Calculated properties

Crystal & Case & Theory & Remark & Highest filled level relative to the polar Pca21 phase's (aligned at the anions) [eV] & Lowest empty level relative to the polar Pca21 phase's (aligned at the anions) [eV] \\
\hline
non-polar orthorhombic (Pbcn) HfO2 with Lu on 3.12% of the cation sites and Nb on 3.12% of the cation sites & stress-free, one quasi-random Hf30LuNbO64 cell & HSE06 on r2SCAN+rVV10 geometries & not checked against measurements & -0.37 & 0.21 \\